Computed values

* K₂Zn₂Si₈O₁₉ (C2, #5), (001) slab, terminated by a half-occupied layer of O over O and SiO, from the bulk band edges: DFT-r2SCAN electron affinity 2.54 eV
* ordered Sr₀.₅Ca₀.₅O₂ (C2, #5), (100) slab, terminated by O over a half-occupied layer of O and SrCa: DFT-r2SCAN surface energy 1.36 J/m²
* B2 ErZn (Pm-3m), neutral Er vacancy, Er-rich: DFT-r2SCAN formation energy 2.37 eV
* stannite Cu2ZnSiS4 (I-42m), S vacancy, in the growth that favours it most: r2SCAN with HSE06 band edges formation energy with Fermi level at valence band top (charge +2) 1.43 eV, formation energy with Fermi level at valence band top (charge +1) 2.35 eV, formation energy with Fermi level at valence band top (charge 0) 2.22 eV, formation energy with Fermi level at valence band top (charge -2) 6.06 eV, formation energy with Fermi level at valence band top (charge -3) 8.88 eV, formation energy with Fermi level at valence band top (charge -4) 11.78 eV
* BaCaMgSbP (Cmc2₁, #36), antimony-site vacancy (V_Sb): DFT-HSE06 (remark: further charges may be stable) transition level above valence band (+2/+1) 0.44 eV, transition level below conduction band (+2/+1) 0.86 eV, transition level above valence band (+1/0) 1.28 eV, transition level below conduction band (+1/0) 0.02 eV
* Ca₂Pt₂Cd (Immm, #71), (011) slab, terminated by a half-occupied layer of Cd over Pt: DFT-r2SCAN outer atoms move out from slab middle (Cd) -0.01 Å
* BaNi₂V₂O₈ (R-3, #148), (01-15) slab, terminated by O over 2 O, from the bulk band edges: DFT-HSE06 electron affinity 3.80 eV
* La3Y4S8 (C2/m), (001) surface, ending in S over La3YS2: DFT-r2SCAN work function 1.90 eV
* Ca₃Au₂Ga₄ (C2/m, #12), (20-1) slab, terminated by a half-occupied layer of Ca over Au: DFT-r2SCAN surface energy 1.03 J/m²
* tetragonal scheelite BiVO₄, substitutional chlorine impurity at the oxygen site (Cl_O): DFT-HSE06 transition level above valence band (+1/0) 1.88 eV, transition level below conduction band (+1/0) 1.41 eV
* ordered GaAs₀.₇₅P₀.₂₅ (P-43m, #215), gallium vacancy migration, ion charge: 3, path: the easiest: HSE06 on a learned potential's paths migration barrier 1.92 eV
* CaMg2N2 (P-3m1), Al on Mg's site, in the growth that favours it most: r2SCAN with HSE06 band edges formation energy with Fermi level at valence band top (charge +1) -1.75 eV, formation energy with Fermi level at valence band top (charge 0) 1.49 eV
* Sn₃GeO₅ (P2₁, #4), (001) slab, terminated by a half-occupied layer of Sn over Sn: DFT-r2SCAN surface energy 0.37 J/m²
* Ca₂CoIrO₆ (P2₁/c, #14), (010) slab, terminated by O over O, pattern: 2 of 2 that end so, from the bulk band edges: r2SCAN+U electron affinity 5.49 eV
* 4H-SiC (P6₃mc, #186), sulfur-sulfur pair (S_C–S_C): DFT-HSE06 (remark: S_C–S_C(+4) may not be converged) binding energy (positive if they attract) (S_C(+2) + S_C(+2) → S_C–S_C(+4)) -1.84 eV
* SrMoO₄ (P2₁/c, #14), substitutional chlorine impurity at the oxygen site (Cl_O), site 4e at 0.34 0.6 0.01, in the growth that favours it most: r2SCAN with HSE06 band edges (remark: further charges may be stable) formation energy with Fermi level at valence band top (charge +1) -2.01 eV, formation energy with Fermi level at valence band top (charge 0) 1.94 eV
* w-AlN, yttrium-zinc pair (Y_Al–Zn_Al): PBE0 transition level above valence band (+1/0) 0.54 eV, transition level above valence band (0/-1) 1.44 eV
* Fe₅Ga₃ (Cmmm, #65), (221) slab, terminated by Fe₅Ga₃ over Fe₅Ga₃: DFT-r2SCAN surface energy 1.52 J/m²
* V3Te (Pm-3n), (110) surface, ending in half a plane of Te over V: DFT-r2SCAN work function 4.00 eV
* HgBeS2 (I-42d), (110) surface, ending in S over HgBe: DFT-r2SCAN surface energy 0.42 J/m²
* T2-phase Ta₅GeB₂, (001) slab, terminated by a half-occupied layer of Ge over 2 Ta: DFT-r2SCAN tensile surface stress averaged over directions 3.6 N/m
* AgMg₂AlTe₄ (I-42m, #121): r2SCAN+rVV10 formation energy -0.71 eV per atom
* molybdenite (MoS₂) (P6₃/mmc, #194), selenium-vacancy pair (Se_S–V_S): DFT-HSE06 (remark: Se_S–v_S(-1) has its parts in two layers; at or just beyond a band edge in HSE06) transition level above valence band (-1/-2) 1.47 eV, transition level below conduction band (-1/-2) -0.03 eV
* Ba₃Ca₂Si₂N₆ (C2/c, #15), substitutional chromium impurity at the calcium site (Cr_Ca), in the growth that favours it most: r2SCAN with HSE06 band edges (remark: further charges may be stable) formation energy with Fermi level at valence band top (charge -2) 8.05 eV
* ThNI (P4/nmm, #129), substitutional yttrium impurity at the thorium site (Y_Th), in the growth that favours it most: r2SCAN+rVV10 with HSE06 band edges (remark: further charges may be stable) formation energy with Fermi level in mid gap 0.15 eV
* CuAu-ordered Ga₀.₅Al₀.₅N: DFT-r2SCAN nearest neighbours (Al–N) 1.89 Å, nearest neighbours (Ga–N) 1.95 Å
* Tb₃Si₂S₈I (C2/c, #15), (001) slab, terminated by Si over S: DFT-r2SCAN (remark: 4f levels left out) tensile surface stress averaged over directions 0.6 N/m
* K₃SmAs₂S₈ (C2/c, #15), (11-1) slab, terminated by K over a half-occupied layer of K and 3 S: r2SCAN+rVV10 (remark: 4f levels left out) tensile surface stress averaged over directions 0.1 N/m
* Pb₆O₄(BO₃)(NO₃) (Pmmn, #59), (011) slab, terminated by O over O: r2SCAN+rVV10 surface energy 0.50 J/m²
* Sc₂Rh₂Ga₃ (C2/m, #12), (010) slab, terminated by Sc₂Rh₂Ga₃ over Sc₂Rh₂Ga₃: DFT-r2SCAN work function 4.26 eV
* Sr₂Zn₂O₂SeS (P3m1, #156), hydrogen interstitial (Hᵢ), in the growth that favours it most: r2SCAN with HSE06 band edges formation energy with Fermi level at valence band top (charge +1) -0.54 eV, formation energy with Fermi level at valence band top (charge -1) 4.06 eV
* Ti2AlN (P63/mmc), neutral Ti vacancy, Ti-rich: DFT-r2SCAN unrelaxed formation energy 4.05 eV, change of net moment 0.0 μB